MnCo5Ge3 (manganese cobalt germanide) (space group #193), Zn at the Co position (Zn(Co)) (11-fold site), 1/20 substitution; DFT-PBEsol (remark: not the ground state); density of states within about 0.4 eV of the Fermi energy: 0.985 states/eV per atom; spin polarization near the Fermi level: -12.80 %; net spin magnetization integrated over the cell: 13.82 Bohr magnetons; largest local magnetic moment (spin contribution): 2.501 Bohr magnetons
PdAu2In (space group P4/mmm), Ni substituting for Au, 1 in 16; DFT-PBEsol; density of states within about 0.4 eV of the Fermi energy: 0.414 states/eV per atom